Simulation summary

We ran DFT (PBE) on HfSnSiGeO8 (space group Imm2) and found that its computed widest gap near the Fermi level is 1.876 eV and its computed gap between filled and empty levels is 1.876 eV.